First-principles data

crystal  space group  system  functional  remark  result
a-In–Ga–Zn–O with cation ratio In:Ga:Zn = 4:1:1  -  O atom (bonded to 4 In; 3.01 Å from the defect) at an O vacancy holding one H (charge +1; as H on metal; the missing O was bonded to 3 In and 1 Ga; nearest metals In at 2.1 Å, Ga at 2.2 Å, In at 2.3 Å, In at 2.7 Å and Zn at 3.0 Å)  LAK on r2SCAN geometries  such values missed their lab check; a learned potential made the glass  C_Q(¹⁷O) 2.83 MHz
amorphous InGaZnO4 of low density (4.75 g/cm³)  -  O atom (bonded to 2 In and 1 Ga; 2.73 Å from the defect) at interstitial H (charge +1; as a hydroxyl; nearest metals Ga at 2.4 Å, Zn at 2.6 Å, Ga at 3.2 Å, In at 3.2 Å and Ga at 3.4 Å)  HSE06 on r2SCAN geometries  such values missed their lab check; a learned potential made the glass; includes a lasting rearrangement of the glass  C_Q(¹⁷O) 5.51 MHz
Si(111), with one H on each top Si atom  -  ordered monolayer of the alkene C14H12 (Si-H* + R-CH=CH2 → Si-CH2CH2R*, R = biphenyl-4-yl), 3.91 molecules per nm², 2 per cell  BEEF-vdW on rev-vdW-DF2 geometries  this kind of calculation missed its lab check; such changes were mostly too negative  WF shift vs. uncoated substrate (flat-band vacuum-level step) -0.46 eV
beta-silicon nitride  -  Ir_Si defect, total magnetization (μB): 2 for q = -1, 1 for q = -2  hybrid DFT (HSE06)  the spin is unsure  mass-weighted displacement ΔQ between charge states -1 and -2 3.53 amu^½ Å; maximum ionic displacement between the -1 and -2 charge states 0.31 Å
gas-phase reaction [Lu(NH2)3]2 → 2 Lu(NH2)3  -  -  a collision-limit estimate on r2SCAN-D4//PBE0-D3(BJ)  not checked against measurements  log10 k_∞ (s⁻¹), upper bound, 200 °C -10.4; log10 k_∞ (s⁻¹), upper bound, 300 °C -5.1; log10 k_∞ (s⁻¹), upper bound, 400 °C -1.3
BuOH adsorbed on amorphous SiO2 with 4.1 F per nm²  -  adsorbed as the whole molecule, 0.69 per square nanometre  r2SCAN+rVV10  one small patch, and a learned potential made the glass; the surface is metastable, as it has a lower form  net charge of the adsorbed species by Bader partitioning 0.02 e; adsorption-induced vacuum level shift -0.21 eV
gas-phase dissociative ionization e⁻ + BCl2(acac) → BCl(acac) + Cl⁺ + 2 e⁻  -  acac: acetylacetonato  B2GP-PLYP-D3(BJ)//ωB97X-D3(BJ)  not checked against measurements  thermochemical onset at 0 K 16.22 eV
the reaction Mo((CH3)3CN)2(N(CH3)2)2* → Mo((CH3)3CN)(N(CH3)2)2* + (CH3)3CN* on Mo(110) precovered with 4.6 NH per nm²  -  1.75 nm² cell  optB88-vdW//rev-vdW-DF2  the same calculation in rev-vdW-DF2 missed its lab check on clean surfaces' barriers  E_a from the adsorbed reactant 0.59 eV; E_TS − E(gas-phase reactant) -2.99 eV; transition-state destabilisation relative to the clean surface, both energies referenced to the gas (positive = less stable) 1.25 eV
gas-phase dissociative ionization e⁻ + In(EtCp)Me → InMe⁺ + EtCp + 2 e⁻  -  -  ωB97M-V//ωB97X-D3(BJ)  not checked against measurements  thermochemical onset at 0 K 8.49 eV
Rh  Fm-3m  Mg on Rh's site next to a vacancy of Rh, in the lowest form on its migration path  DFT (PBEsol)  this method missed its lab check  relaxation volume -2.5 Å³
CsCl-type IrAl(110) roughened by a two-layer-high mound of about one monolayer of its own atoms  -  surface unit cell of area 101 Å²  DFT (r2SCAN)  not checked against measurements; a wider cell would probably scatter more  k∥-conserving fraction of electron reflection 0.77; interband reflection probability of electrons 0.12
silyl-transfer reaction TiCl4 + SiH2Cl2 → Ti(SiHCl2)Cl3 + HCl in the gas phase  -  -  transition-state theory with Eckart tunneling on r2SCAN-D4//ωB97X-D3(BJ)  not checked against measurements  log10 of the bimolecular rate constant in cm³/(molecule·s) at 100 °C (high-pressure limit) -39.9; log10 of the bimolecular rate constant in cm³/(molecule·s) at 200 °C (high-pressure limit) -34.4; log10 of the bimolecular rate constant in cm³/(molecule·s) at 300 °C (high-pressure limit) -30.8; log10 of the bimolecular rate constant in cm³/(molecule·s) at 400 °C (high-pressure limit) -28.3